Calculated properties

When the Mg_{Ga}–Mn_{Ga} pair in wurtzite GaN (P63mc) (charge 0, spin 3/2, about Cs symmetry, nucleus: Ga with 4 N at 1.90 to 2.01 Å, 3.23 Å from the atom with the most spin, mean of 2 alike) is calculated with HSE06 hybrid DFT (remark: the isotropic part lacks core polarization), the ⁶⁹Ga isotropic hyperfine coupling is 25.7 MHz and the anisotropic part (A∥ − a_iso)/2 of the ⁶⁹Ga hyperfine interaction is 1.49 MHz.